Compound; Symmetry; Method; Result
rhombohedral K1 O3 Ru1; R-3; HSE; "maximum local magnetic moment 1.54 μ_B; spontaneous magnetization 0.00 T; energy by which FM order is favored over the best competing order -496 meV per magnetic atom"
cubic C1 Sc1 Tc3; Pm-3m; r²SCAN; "maximum local magnetic moment 0.51 μ_B; spontaneous magnetization 0.39 T; unsigned degree of spin polarisation at EF 12 %; energy by which FM order is favored over the best competing order 28 meV per magnetic atom"
orthorhombic Fe4 Si2 Y1; Pnnm; r²SCAN; "maximum local magnetic moment 2.58 μ_B; spontaneous magnetization 1.07 T; unsigned degree of spin polarisation at EF 24 %; energy by which FM order is favored over the best competing order 7 meV per magnetic atom"
LiFeN; Pmma; r²SCAN; "maximum local magnetic moment 2.32 μ_B; spontaneous magnetization 0.00 T; unsigned degree of spin polarisation at EF 0.0 %"